First-principles data

With r2SCAN, we obtain for Zr6FeZn2 (P-62m) a CIE 1976 lightness of 79, an a* (CIELAB colour) of 0.00, a b* coordinate in CIELAB colour space of 0.00 and a C*ab of 0.00.

Calculations on Hf3Pd12Cu (P4/mmm) with r2SCAN yield a CIE 1976 lightness of 81, an a* (CIELAB colour) of -2, a b* coordinate in CIELAB colour space of -3 and a C*ab of 4.

Calculations on LaIrIn (P-62m) with r2SCAN yield a CIE 1976 lightness of 77, an a* (CIELAB colour) of -6, a b* coordinate in CIELAB colour space of -2 and a C*ab of 6.

Calculations on La2Mg3Al (R-3m) with r2SCAN yield a CIE 1976 lightness of 85, an a* (CIELAB colour) of -2, a b* coordinate in CIELAB colour space of 3 and a C*ab of 4.

With r2SCAN, we obtain for RbAu3Ga2 (Pnma) a CIE 1976 lightness of 80, an a* (CIELAB colour) of 0.00, a b* coordinate in CIELAB colour space of 2 and a C*ab of 2.

With r2SCAN, we obtain for Sr2NiRh3As4 (P-4m2) a CIE 1976 lightness of 74, an a* (CIELAB colour) of 1, a b* coordinate in CIELAB colour space of 9 and a C*ab of 9.

With r2SCAN+rVV10, we obtain for BaAg2GaSe4 (I222) a CIE 1976 lightness of 51, an a* (CIELAB colour) of 2, a b* coordinate in CIELAB colour space of -11 and a C*ab of 11.

Calculations on AcIrAsO (P4/nmm) with r2SCAN yield a CIE 1976 lightness of 64, an a* (CIELAB colour) of -7, a b* coordinate in CIELAB colour space of 1 and a C*ab of 7.

Calculations on ordered Na0.5Li1.5Ge (Pnma) with r2SCAN yield a CIE 1976 lightness of 69, an a* (CIELAB colour) of 7, a b* coordinate in CIELAB colour space of 24 and a C*ab of 25.

With r2SCAN, we obtain for Rh2CuZn3 (Cmmm) a CIE 1976 lightness of 79, an a* (CIELAB colour) of 0.00, a b* coordinate in CIELAB colour space of 3 and a C*ab of 3.

Calculations on Ba2Zn2Si3 (Cmcm) with r2SCAN yield a CIE 1976 lightness of 78, an a* (CIELAB colour) of -5, a b* coordinate in CIELAB colour space of 0.00 and a C*ab of 5.

With r2SCAN, we obtain for La3Ni2Zn2 (C2/m) a CIE 1976 lightness of 80, an a* (CIELAB colour) of 2, a b* coordinate in CIELAB colour space of 1 and a C*ab of 2.

With r2SCAN, we obtain for ScCoAl2 (Cmcm) a CIE 1976 lightness of 79, an a* (CIELAB colour) of -2, a b* coordinate in CIELAB colour space of -1 and a C*ab of 2.

With r2SCAN, we obtain for ScIr2Ga4 (R-3m) a CIE 1976 lightness of 72, an a* (CIELAB colour) of 2, a b* coordinate in CIELAB colour space of -6 and a C*ab of 6.

Calculations on Sr2Ag9Zn6 (P6/mmm) with r2SCAN yield a CIE 1976 lightness of 88, an a* (CIELAB colour) of -3, a b* coordinate in CIELAB colour space of 7 and a C*ab of 7.

Calculations on Sc2MgPd2 (Immm) with r2SCAN yield a CIE 1976 lightness of 74, an a* (CIELAB colour) of 4, a b* coordinate in CIELAB colour space of 6 and a C*ab of 7.